Calculated properties

Calculations on Zr-site Hf in Rb2ZrCl2I4 (C2/m) (1 in 4) with HSE yield a unit cell dimension a of 13.20 Å, a cell length b of 8.276 Å, a cell length c of 6.789 Å, an average of the 2 shortest interatomic distances from the doping site of 2.425 Å and a relative change in mean atomic volume of 0.330 %. With r²SCAN, we obtain for O-site N in CrSnO2 (R-3m) (1 in 14) a unit cell dimension a of 3.054 Å, a cell length c of 19.49 Å, an average of the 3 shortest interatomic distances from the doping site of 1.986 Å and a relative change in mean atomic volume of -0.959 %. With GGA-PBEsol, we obtain for a (100)-cut slab of Hf4Ru3Ir (about 11 Å thick ({110} on the underlying cubic axes)) a unit cell dimension a of 4.559 Å, a cell length b of 12.81 Å, an average nearest-neighbor distance ⟨dNN⟩ of 2.717 Å and a thickness between the outermost atoms of 9.211 Å. With r²SCAN, we obtain for Ca5ZnPb3 (P63/mcm) a unit cell dimension a of 9.479 Å, a cell length c of 6.870 Å, a ρ of 5.514 g/cm^3, an average nearest-neighbor distance ⟨dNN⟩ of 3.215 Å and a minimum nearest-neighbour distance of 3.094 Å. With r²SCAN, we obtain for Ca2MgZnBi4 (I-4m2) a unit cell dimension a of 4.499 Å and a cell length c of 22.77 Å. With r²SCAN, we obtain for Sb substituting for Se (site 1 of 6) in Cd4GeSe6 (Cc) (1 in 24) a unit cell dimension a of 13.14 Å, a cell length b of 7.452 Å, a cell length c of 13.08 Å, an average of the 3 shortest interatomic distances from the doping site of 2.775 Å and a relative change in mean atomic volume of 0.717 %. With HSE, we obtain for N-site C (site 6 of 8) in Sc4GaAl3N8 (Cm) (1 in 24) a unit cell dimension a of 11.27 Å, a cell length b of 3.370 Å, a cell length c of 11.29 Å, an average of the 4 shortest interatomic distances from the doping site of 2.125 Å and a relative change in mean atomic volume of -0.048 %. With GGA-PBEsol, we obtain for Gd-site Sc in zircon-type gadolinium orthovanadate (1 in 6) a unit cell dimension a of 7.132 Å, a cell length c of 6.244 Å, an average of the 8 shortest interatomic distances from the doping site of 2.286 Å and a relative change in mean atomic volume of -2.285 %. Calculations on CuAl2Se4 (I-42m) with r²SCAN yield a unit cell dimension a of 5.297 Å and a cell length c of 11.66 Å. With HSE, we obtain for Sc-site Cr in thortveitite-type scandium pyrosilicate (1 in 8) a unit cell dimension a of 6.463 Å, a cell length b of 8.456 Å, a cell length c of 4.674 Å, an average of the 6 shortest interatomic distances from the doping site of 2.020 Å and a relative change in mean atomic volume of -1.374 %. With r²SCAN, we obtain for Ni-site Pd (next to 3 Al, 1 Cu, 3 Ni and 4 Ti) in Ti2Ni3CuAl2 (P3m1) (1 in 12) a unit cell dimension a of 4.036 Å, a cell length c of 7.621 Å, an average of the 11 shortest interatomic distances from the doping site of 2.615 Å and a relative change in mean atomic volume of 1.385 %. Calculations on SrCaLa2In4 (R-3m) with r²SCAN yield a unit cell dimension a of 5.591 Å and a cell length c of 27.46 Å. With r²SCAN, we obtain for Y2SbTe (P4/mmm) a unit cell dimension a of 4.373 Å and a cell length c of 6.181 Å. Calculations on Mn substituting for Fe (next to 8 Fe) in Fe3Ir (Fm-3m) (1 in 24) with r²SCAN yield a unit cell dimension a of 5.892 Å, an average of the 8 shortest interatomic distances from the doping site of 2.589 Å and a relative change in mean atomic volume of 0.548 %. With r²SCAN, we obtain for Sn3Ge2Si (I-4m2) a unit cell dimension a of 4.313 Å, a cell length c of 18.21 Å, a ρ of 5.191 g/cm^3, an average nearest-neighbor distance ⟨dNN⟩ of 2.632 Å and a closest contact distance among atoms other than hydrogen of 2.618 Å. Calculations on Ni-site Cl (site 2 of 2) in La-438 (I4/mmm) (1 in 6) with r²SCAN yield a unit cell dimension a of 4.000 Å, a cell length c of 26.41 Å, an average of the 4 shortest interatomic distances from the doping site of 2.589 Å and a relative change in mean atomic volume of 3.333 %. With HSE, we obtain for SiC2N4 (Pn-3m) a unit cell dimension a of 6.636 Å. Calculations on Fe-site Pt in MnZnFe4O8 (F-43m) (1 in 8) with r²SCAN yield a unit cell dimension a of 8.532 Å, an average of the 6 shortest interatomic distances from the doping site of 2.030 Å and a relative change in mean atomic volume of 0.919 %. Calculations on CsRbNa2Se2 (P4mm) with r²SCAN yield a unit cell dimension a of 4.935 Å and a cell length c of 8.008 Å. With r²SCAN, we obtain for Ti-site Sn in Rb2TiF5 (P4/mmm) (1 in 4) a unit cell dimension a of 6.324 Å, a cell length c of 4.116 Å, an average of the 6 shortest interatomic distances from the doping site of 2.321 Å and a relative change in mean atomic volume of 5.953 %. With r²SCAN, we obtain for ordered CdSe0.125Te0.875 (R3m) a unit cell dimension a of 4.602 Å and a cell length c of 90.08 Å. With r²SCAN, we obtain for ordered Ba0.5Sr0.5Cl2 (R-3m) a unit cell dimension a of 5.075 Å and a cell length c of 24.77 Å. With GGA-PBEsol, we obtain for Zr-site Ga (4-fold site) in Zr3GeO8 (I-42m) (1 in 12) a unit cell dimension a of 4.985 Å, a cell length c of 10.43 Å, an average of the 4 shortest interatomic distances from the doping site of 1.907 Å and a relative change in mean atomic volume of -0.575 %. Calculations on Se-site P in MnAgIn2Se4 (I-42m) (1 in 16) with r²SCAN yield a unit cell dimension a of 6.162 Å, a cell length c of 11.78 Å, an average of the 4 shortest interatomic distances from the doping site of 2.468 Å and a relative change in mean atomic volume of -1.764 %. With r²SCAN, we obtain for Ca substituting for Pt in A15 Nb3Pt (Pm-3n) (1 in 8) a unit cell dimension a of 5.203 Å, an average of the 12 shortest interatomic distances from the doping site of 2.988 Å and a relative change in mean atomic volume of 1.860 %. Calculations on ordered HgS0.4Te0.6 (I-4m2) with r²SCAN yield a unit cell dimension a of 4.488 Å, a cell length c of 31.30 Å, a ρ of 7.638 g/cm^3, an average nearest-neighbor distance ⟨dNN⟩ of 2.700 Å and a minimum nearest-neighbour distance of 2.621 Å. With r²SCAN, we obtain for Rh-site Ag in NbRh (P4/mmm) (1 in 16) a unit cell dimension a of 2.851 Å, a cell length c of 3.872 Å, an average of the 12 shortest interatomic distances from the doping site of 2.864 Å and a relative change in mean atomic volume of 0.659 %. With r²SCAN, we obtain for O-site Cl (site 1 of 3) in BaGaTaO5 (C2/c) (1 in 20) a unit cell dimension a of 7.110 Å, a cell length b of 9.480 Å, a cell length c of 7.995 Å, an average of the 2 shortest interatomic distances from the doping site of 2.559 Å and a relative change in mean atomic volume of 4.409 %. Calculations on Mg4Au2Sn (R-3m) with r²SCAN yield a unit cell dimension a of 4.634 Å and a cell length c of 23.56 Å. Calculations on Al-site Si in ScAl2N3 (I-4m2) (1 in 10) with r²SCAN yield a unit cell dimension a of 3.186 Å, a cell length c of 13.68 Å, an average of the 4 shortest interatomic distances from the doping site of 1.785 Å and a relative change in mean atomic volume of -0.998 %. Calculations on a (001)-cut slab of trinickel phosphide (about 10 Å thick) with GGA-PBEsol yield a unit cell dimension a of 3.340 Å, a cell length b of 7.768 Å, an average nearest-neighbor distance ⟨dNN⟩ of 2.196 Å and a thickness between the outermost atoms of 8.721 Å. Calculations on In2Al2PAs3 (Amm2) with r²SCAN yield a unit cell dimension a of 4.115 Å, a cell length b of 8.262 Å and a cell length c of 11.69 Å.